GLLB-SC gives In2AlGaO6 in R-3 (at 15 GPa) a calculated band gap of 4.2 eV.

DFT-PBEsol predicts that KLiNb2Se4 in P-3m1 has a lattice constant a of 3.522 Å, a lattice constant c of 14.81 Å, a density of 5.715 g/cm³, a mean distance to the nearest neighbour of 2.684 Å, a shortest distance from K to its first shell of neighbours of 3.174 Å and a longest distance from K to its first shell of neighbours of 3.522 Å.

PET-MAD-S 1.6 (machine-learned potential) gives Ag2CuAl in Pmm2 a volume of 15 Å³/atom.

DFT-PBE predicts that Sr2RuSnO6 in P4/mmm (at 4 GPa) (remark: not the ground state) has a volume of 13 Å³/atom.

DFT-PBE predicts that a sheet of CoNbS4 (+0.5% uniaxial strain along a shortest lattice vector) has an ionization energy of 5.3 eV.

PBE+D3(BJ) predicts that TaWMo2Se8 in Pmm2 (+2.25% biaxial strain in the (010) plane) has a density of states within about 0.4 eV of the Fermi level of 0.249 states/eV per atom, an energy relative to the unstrained cell of 13.06 meV/atom and a mean in-plane stress, positive in tension of 4.562 GPa.

DFT-PBE predicts that Co4ZnGa11 in P2/m has a largest spin moment on one atom of 0.000 μB.

PBE+U gives MgFeBO4 warwickite a largest spin moment on one atom of 4.310 μB.